Simulation summary

[DFT-PBEsol] NaSbSeTe in R3m: computed band gap = 0.8 eV